DFT results

Q: What does r2SCAN meta-GGA give for CdHg₂ZnTeS₃ (space group Amm2, #38) (+6.75% shear, axes [010] and [001])?
A: The softest optical mode frequency at q = 0 (negative if unstable) is 21.26 1/cm.

Task: estimate the DFT (PBEsol) result for LaMoN3 (space group Pmc21) (remark: doubtful: it relaxed to a cell whose proportions differ from the given one's by over 8%).
Answer: softest optical mode frequency at q = 0 (negative if unstable) -149.4 1/cm, average high-frequency dielectric constant 15.01 and directionally averaged long-wavelength refractive index 3.874